DFT results

orthorhombic CsClO$_{4}$ (No. 62) was studied in DFT-r2SCAN, where its ratio of bulk to shear moduli (K/G) equals 3.03, its longitudinal elastic wave velocity (v$_{l}$) equals 2.57 km/s, its transverse sound velocity equals 1.23 km/s, its v$_{m}$ equals 1.38 km/s, its Debye temperature θ$_{D}$ equals 153 K and its theoretical minimum κ$_{L}$ equals 0.39 W/mK. Within r²SCAN+rVV10, cubic Y$_{6}$ScTe$_{8}$ (No. 225) (remark: metallic, and in good metals electrons carry most of the heat) is found to have a ratio of bulk to shear moduli (K/G) of 1.82, a longitudinal elastic wave velocity (v$_{l}$) of 4.19 km/s, a transverse sound velocity of 2.36 km/s, a v$_{m}$ of 2.63 km/s, a Debye temperature θ$_{D}$ of 251 K and a theoretical minimum κ$_{L}$ of 0.51 W/mK.